Computed values

With ωB97M-V/C-PCM//B3LYP-D4, we obtain for the cleavage of the Ge–H bond in the SiGe cluster model Ge(GeH3)(SiH3)2-H by aqueous F⁻ (3 further explicit waters, etchant at 1 mol/L, direct path with no adduct) (remark: this method missed its lab check; the change with temperature is unreliable; ωB97M-V's barriers for Ge and SiGe are far above those from measured etch rates) a log10 of the per-bond transition state theory rate in s⁻¹ at 80 °C in 1 M etchant of -17.5.
With LC-ωPBE-D3(BJ)/SMD//B3LYP-D4, we obtain for the aqueous-phase reaction of HF plus H3O⁺ with the tin silicate model cluster SnF3–OSi(OH)3 that breaks the Sn–O bond (3 further explicit waters, etchant at 1 mol/L, its parts already together, a path on which the metal first binds the new group) (remark: this method missed its lab check; the change with temperature is unreliable; the metal has fewer neighbors than in many solids, so may react far more easily than its film; the metal may hold too few waters; ωB97M-V's barriers on metals are below measured ones; forms with a further bridge, which can be much lower, were left out) a log10 of the pseudo-first-order Eyring rate constant per bond in s⁻¹ at 80 °C and 1 mol/L preassociated etchant of 7.0.